First-principles data

compound, symmetry, theory, net moment [μB/atom]
Zn2HfMg, "R3m, No. 160", r2SCAN, 0.1
GaCr2Ti, "Fm-3m, No. 225", PBEsol, 0.0